Crystal; System; Theory; Remark; Result
reaction Al(acac)I2* → AlI2* + acac* on Al-terminated θ-CuAl2(001); acac: acetylacetonate; harmonic transition-state theory on rev-vdW-DF2; "this method missed its lab check on barriers; an adsorbate has partly split; DFT didn't follow the whole path"; "log10 of the forward rate constant in s⁻¹ (200 °C) 3.0; log10 of the forward rate constant in s⁻¹ (300 °C) 4.8; log10 of the forward rate constant in s⁻¹ (400 °C) 6.0"
CH₃C(CH₂)CH₃* → CH₃C(CH₂)CH₂* + H* on Mo(321); -; harmonic transition-state theory on optB88-vdW//rev-vdW-DF2; the same calculation in rev-vdW-DF2 missed its lab check on barriers; "log10 of the forward rate constant in s⁻¹ (200 °C) 10.2; log10 of the forward rate constant in s⁻¹ (300 °C) 10.6; log10 of the forward rate constant in s⁻¹ (400 °C) 10.9; log10 of the backward rate constant in s⁻¹ (300 °C, per site at unit coverages) 2.4; log10 of the reaction probability per collision from the gas (300 °C) 0.0"
reaction Ru(C6H6)(tmm)* → Ru(C6H6)* + tmm* on Ru(0001); tmm: trimethylenemethane; harmonic transition-state theory on rev-vdW-DF2; "this method missed its lab check on barriers; the path may rise further; only an estimate, as no saddle converged"; "log10 of the forward rate constant in s⁻¹ (200 °C) -5.6; log10 of the forward rate constant in s⁻¹ (300 °C) -2.6; log10 of the forward rate constant in s⁻¹ (400 °C) -0.5; log10 of the backward rate constant in s⁻¹ (300 °C, per site at unit coverages) -26.3; log10 of the reaction probability per collision from the gas (300 °C) -4.0"
loss of one H atom from adsorbed CH₃C(CH₃)NCHC to the surface, forming CH₃C(CH₂)NCHC* and H*, on Si-terminated NiSi₂(111); -; harmonic transition-state theory on optB88-vdW//rev-vdW-DF2; the same calculation in rev-vdW-DF2 missed its lab check on barriers; "log10 of the forward rate constant in s⁻¹ (200 °C) 7.3; log10 of the forward rate constant in s⁻¹ (300 °C) 8.1; log10 of the forward rate constant in s⁻¹ (400 °C) 8.7; log10 of the backward rate constant in s⁻¹ (300 °C, per site at unit coverages) 8.0"
surface reaction AlFI_ads → AlI_ads + F_ads on NiAl(110), Al/Ni termination; -; harmonic transition-state theory on RPBE//rev-vdW-DF2; -; "log10 of the forward rate constant in s⁻¹ (200 °C) 5.9; log10 of the forward rate constant in s⁻¹ (300 °C) 7.1; log10 of the forward rate constant in s⁻¹ (400 °C) 8.0; log10 of the backward rate constant in s⁻¹ (300 °C, per site at unit coverages) 12.0"
the reaction C6H6* → cyclo[CCHCHCHCHCH]* + H* on Al-terminated γ-TiAl(110); -; harmonic transition-state theory on r2SCAN+rVV10//rev-vdW-DF2; "the same calculation in rev-vdW-DF2 missed its lab check on barriers; the slab's lower magnetic state isn't used"; "log10 of the forward rate constant in s⁻¹ (200 °C) -1.0; log10 of the forward rate constant in s⁻¹ (300 °C) 1.4; log10 of the forward rate constant in s⁻¹ (400 °C) 3.0; log10 of the backward rate constant in s⁻¹ (300 °C, per site at unit coverages) 2.8; log10 of the reaction probability per collision from the gas (300 °C) -9.7"
reaction AlH(Cp)* → AlH* + (Cp)* on Al-terminated Al3Ta(110); -; harmonic transition-state theory on RPBE//rev-vdW-DF2; the saddle has no imaginary mode on a rigid slab; "log10 of the forward rate constant in s⁻¹ (200 °C) 5.5; log10 of the forward rate constant in s⁻¹ (300 °C) 6.8; log10 of the forward rate constant in s⁻¹ (400 °C) 7.7; log10 of the backward rate constant in s⁻¹ (300 °C, per site at unit coverages) 10.9"
the reaction Al(CH3CH(CH2)CH3)Br2* → AlBr2* + CH3CH(CH2)CH3* on Al/Sc-terminated Al3Sc(111); -; harmonic transition-state theory on r2SCAN+rVV10//rev-vdW-DF2; the same calculation in rev-vdW-DF2 missed its lab check on barriers; "log10 of the forward rate constant in s⁻¹ (200 °C) 0.9; log10 of the forward rate constant in s⁻¹ (300 °C) 2.9; log10 of the forward rate constant in s⁻¹ (400 °C) 4.2; log10 of the backward rate constant in s⁻¹ (300 °C, per site at unit coverages) 5.8; log10 of the reaction probability per collision from the gas (300 °C) 0.0"
AlH₃* → AlH₂* + H* on W(110); -; harmonic transition-state theory on r2SCAN+rVV10//rev-vdW-DF2; the same calculation in rev-vdW-DF2 missed its lab check on barriers; "log10 of the forward rate constant in s⁻¹ (200 °C) 12.9; log10 of the forward rate constant in s⁻¹ (300 °C) 12.9; log10 of the forward rate constant in s⁻¹ (400 °C) 12.9; log10 of the backward rate constant in s⁻¹ (300 °C, per site at unit coverages) 10.8; log10 of the reaction probability per collision from the gas (300 °C) 0.0"
PH₂* → PH* + H* on Co(0001); -; harmonic transition-state theory on RPBE//rev-vdW-DF2; the saddle is mainly another motion than the bond's breaking; "log10 of the forward rate constant in s⁻¹ (200 °C) 11.3; log10 of the forward rate constant in s⁻¹ (300 °C) 11.6; log10 of the forward rate constant in s⁻¹ (400 °C) 11.8; log10 of the backward rate constant in s⁻¹ (300 °C, per site at unit coverages) 8.2"
surface reaction Rh(CH₃C(CH₂)CH₃)F₅(ads) → RhF₅(ads) + CH₃C(CH₂)CH₃(ads) on RhAl(110) with mixed Al/Rh termination; -; harmonic transition-state theory on r2SCAN+rVV10//rev-vdW-DF2; "the same calculation in rev-vdW-DF2 missed its lab check on barriers; only an estimate, as no saddle converged"; "log10 of the forward rate constant in s⁻¹ (200 °C) 10.4; log10 of the forward rate constant in s⁻¹ (300 °C) 10.9; log10 of the forward rate constant in s⁻¹ (400 °C) 11.3; log10 of the backward rate constant in s⁻¹ (300 °C, per site at unit coverages) 0.6"
the reaction CH3CHOH* → CH2CHOH* + H* on Rh(111); -; harmonic transition-state theory on rev-vdW-DF2; this method missed its lab check on barriers; "log10 of the forward rate constant in s⁻¹ (200 °C) 8.5; log10 of the forward rate constant in s⁻¹ (300 °C) 9.2; log10 of the forward rate constant in s⁻¹ (400 °C) 9.7; log10 of the backward rate constant in s⁻¹ (300 °C, per site at unit coverages) 6.8"